Calculated properties

ZrTeHI, 2D slab by HSEsol => theoretical maximum gap around the Fermi energy 2.305 eV, theoretical electronic gap between occupied and empty levels 2.305 eV